compound  space group  case  method  remark  result
BiCoInNi3  P-6m2, No. 187  -  r2SCAN  -  formation energy 0.26 eV per atom
BaS3Si  C2/m, No. 12  -  PBEsol  -  calculated smallest direct gap 2.916 eV
C14H14Cl2CdN2O  P-1, No. 2  -  PBEsol+D3(BJ)  doubtful  hole mass (harmonic mean over directions) 2.612 m_e
Li3TaO4  Pmn21  at 5 GPa  HSE06  -  lattice constant a 6.822 Å; lattice constant b 5.824 Å; lattice constant c 4.029 Å; density 5.514 g/cm³; mean distance to the nearest neighbour 1.908 Å; shortest distance from Ta to its first shell of neighbours 1.860 Å
N2NbRuZr  R3m, No. 160  -  r2SCAN  -  density of states within about 0.2 eV of the Fermi level 0.542 states/eV per atom
Lu3SSe2  Immm, No. 71  at the lattice parameters of Sc3Se2S  r2SCAN  -  density of states within about 0.2 eV of the Fermi level 0.381 states/eV per atom
Cu4GeHg2S4Se4Si  P1, No. 1  -2.4% (010) biaxial strain, out-of-plane dimension fixed  HSE06  doubtful: two programs disagree under PBEsol  energy relative to the unstrained cell 13.57 meV/atom
Ni6PTi  P4/mmm, No. 123  -  MACE-MPA-0 (machine-learned potential)  -  elastic constant C44 93.26 GPa; Poisson's ratio (Hill average) 0.317; longitudinal speed of sound in a polycrystal 5.995 km/s; transverse speed of sound in a polycrystal 3.100 km/s; elastic Debye temperature 461.7 K
BaPd2Sb2Zr  P-3m1, No. 164  biaxial ε_∥ = -3%, (0001) plane  LDA  -  density of states within about 0.2 eV of the Fermi level 0.505 states/eV per atom
C2Cu2N2SSe  Pm, No. 6  -  HSE06  -  calculated band gap 3.15 eV
C14H12N2O4  P-1, No. 2  biaxial ε_∥ = +0.8%, (001) plane  rVV10  -  energy relative to the unstrained cell 0.040 meV/atom; mean in-plane stress, positive in tension 0.069 GPa
Au3Ta2  I4/mmm, No. 139  [100] axis strained uniaxially by +1%  PBEsol  -  volume 17.0 Å³ per atom